Compound; Symmetry; Functional; Result
cubic Zn3BeTe4; P-43m, no. 215; r2SCAN+rVV10; "mass per unit volume 5.56 g cm⁻³; energy relative to competing phases 11 meV atom⁻¹; cohesive energy of the solid 2.86 eV atom⁻¹"
monoclinic Ag2CdSnSe3S; Cm, no. 8; r2SCAN+rVV10; "mass per unit volume 5.58 g cm⁻³; energy relative to competing phases 18 meV atom⁻¹; cohesive energy of the solid 3.18 eV atom⁻¹"
KSnAs; P63mc; r2SCAN+rVV10; "mass per unit volume 4.16 g cm⁻³; energy relative to competing phases -36 meV atom⁻¹; cohesive energy of the solid 2.99 eV atom⁻¹"
monoclinic Ag2ZnGeSeS3; Cm, no. 8; DFT-r2SCAN; "mass per unit volume 4.95 g cm⁻³; energy relative to competing phases 36 meV atom⁻¹; cohesive energy of the solid 3.24 eV atom⁻¹"
AlMoO3; P21/m; DFT-r2SCAN; "mass per unit volume 5.10 g cm⁻³; energy relative to competing phases 133 meV atom⁻¹; cohesive energy of the solid 6.02 eV atom⁻¹"
orthorhombic Ba2Sr3Pd; Immm, no. 71; DFT-r2SCAN; "mass per unit volume 3.49 g cm⁻³; cohesive energy of the solid 2.48 eV atom⁻¹"
BaRh2Ge2; I4/mmm; DFT-r2SCAN; "mass per unit volume 7.58 g cm⁻³; energy relative to competing phases -102 meV atom⁻¹; cohesive energy of the solid 4.96 eV atom⁻¹; electronic density of states at the Fermi level N(EF) 0.22 per eV per atom"
Fe3Pd4Cu; P4/mmm; DFT-r2SCAN; "mass per unit volume 10.03 g cm⁻³; energy relative to competing phases 23 meV atom⁻¹; cohesive energy of the solid 4.41 eV atom⁻¹; electronic density of states at the Fermi level N(EF) 0.59 per eV per atom"
tetragonal Sb2O2Se; I4/mmm, no. 139; DFT-r2SCAN; "mass per unit volume 6.94 g cm⁻³; energy relative to competing phases 160 meV atom⁻¹; cohesive energy of the solid 3.53 eV atom⁻¹"
tetragonal Zn2GeSiAs4; I-4, no. 82; DFT-r2SCAN; "mass per unit volume 5.01 g cm⁻³; energy relative to competing phases 0 meV atom⁻¹; cohesive energy of the solid 3.13 eV atom⁻¹"
tetragonal CaPbTe2; P4/mmm, no. 123; DFT-r2SCAN; "mass per unit volume 6.16 g cm⁻³; energy relative to competing phases 7 meV atom⁻¹; cohesive energy of the solid 3.57 eV atom⁻¹"
orthorhombic Ho3PS2; Immm, no. 71; DFT-r2SCAN; "mass per unit volume 7.73 g cm⁻³; energy relative to competing phases -3 meV atom⁻¹; electronic density of states at the Fermi level N(EF) 0.33 per eV per atom"
monoclinic Mn3OF5; C2/m, no. 12; r2SCAN+U; "mass per unit volume 4.08 g cm⁻³; energy relative to competing phases 21 meV atom⁻¹"
hexagonal BaSn3O4; P-62c, no. 190; r2SCAN+rVV10; "mass per unit volume 6.10 g cm⁻³; cohesive energy of the solid 4.92 eV atom⁻¹"
Cr3Si-type V3As; -; DFT-r2SCAN; "mass per unit volume 7.22 g cm⁻³; electronic density of states at the Fermi level N(EF) 0.41 per eV per atom"
monoclinic Ga4V2O9; C2/m, no. 12; r2SCAN+U; "mass per unit volume 5.40 g cm⁻³; energy relative to competing phases 5 meV atom⁻¹"